Calculated properties

Crystal; Symmetry; Case; Functional; Calculated energy gap [eV]
antifluorite Li2Te(111) slab; -; 3.7 Å thin film; HSE06@PBE; 3.75
KRbH2; P4/mmm; -; B3LYP; 4.36
TeSeO6; C2, no. 5; 2D sheet, thickness of 2 layers; HSE06@PBE; 4.22
In2Al2N3P; Cm, no. 8; -; DFT-PBEsol; 0.00